formula, space group, case, method, average electron effective mass [m_0]
HfGeSi4C6, P3m1, superlattice period 1 + 1, GFN1-xTB (tight binding), 3.85